Formula, Symmetry, System, observed, Theory, Remark, Result
CuAu-ordered In0.5Ga0.5Sb, P-4m2, +0.8% axial strain in the [100] direction, -, DFT-PBEsol, -, V/N 32 Å3/atom
Hf2CTe2, I4/mmm, -, -, DFT-PBE, doubtful: it includes the strain energy of another functional's geometry, formation energy per atom -0.5 eV per atom
MgCdTe2, R3m, -, -, DFT-r2SCAN, -, wavenumber of the lowest-lying optical phonon at the Brillouin zone centre (negative if imaginary) 34.84 cm⁻¹
MgZrOs2C4, P4mm, "biaxial ε_∥ = +2%, (110) plane", -, DFT-PBE, -, out-of-plane strain ε_⊥ for the (110) orientation -1.994 %
ordered Sn0.25Si0.75, P-4m2, -, -, rSCAN, -, V/N 23 Å3/atom
CsCr2P2, I4/mmm, -, -, DFT-r2SCAN, -, electronic density of states near the Fermi level (within about 0.2 eV) 0.325 states/eV per atom; spin polarization P close to the Fermi level -47.37 %; largest atomic spin magnetic moment 2.497 Bohr magnetons
ordered Ta0.5Nb0.5P, P4/mmm, -, -, DFT-r2SCAN, -, mass density 8.640 g cm⁻³; average nearest-neighbor distance ⟨d_NN⟩ 2.525 angstrom; a 3.570 angstrom; c lattice constant 5.063 angstrom; average of the 6 shortest interatomic distances from the P site 2.527 angstrom
ZrTiSi4, F222, -0.8% biaxial strain in the (010) plane, -, DFT-r2SCAN, -, a 4.911 angstrom; lattice constant b 8.506 angstrom; c lattice constant 8.703 angstrom; mass density 4.593 g cm⁻³; average nearest-neighbor distance ⟨d_NN⟩ 2.578 angstrom; shortest center-to-vertex distance in the Si coordination polyhedron 2.557 angstrom
rhombohedral potassium niobium oxide, -, at 6 gigapascals, KNbO3 (Amm2) at ambient pressure: density 4630 kg/m³ (single crystal), DFT-PBEsol, -, a 5.588 angstrom; c lattice constant 6.852 angstrom; mass density 4.839 g cm⁻³; average nearest-neighbor distance ⟨d_NN⟩ 2.075 angstrom; shortest center-to-vertex distance in the Nb coordination polyhedron 1.910 angstrom; distance from Nb to its farthest first-shell neighbor 2.049 angstrom
BaSnN2C2S2Cl2, Pm, +1.6% biaxial strain in the (001) plane, -, DFT-PBE, doubtful, hole effective mass (harmonic mean over directions) 1.047 m0
Ta6AuPd, Pm-3, -, -, DFT (LDA), -, electronic density of states near the Fermi level (within about 0.2 eV) 1.196 states/eV per atom
YScIn2N4, R-3m, -, -, DFT-PBEsol, -, formation energy per atom -0.9 eV per atom
CoPtPdZn, Pmm2, -, -, DFT-PBE, -, distance from Pd to its farthest first-shell neighbor 2.845 angstrom
As4S4TeSe, Imm2, +1.5% uniaxial strain along [100], -, PET-MAD-S 1.6+D3(BJ) (machine-learned potential), -, ΔE vs. the undeformed cell 1.258 meV atom⁻¹; applied uniaxial stress (σ > 0 for tension) 0.913 GPa
SnSi2GeO8, P-1, -, -, DFT-PBEsol, -, V/N 9 Å3/atom
KInSe2, I-42d, "biaxial ε_∥ = +1%, (001) plane", -, PBEsol+D3(BJ), -, hole effective mass (harmonic mean over directions) 0.588 m0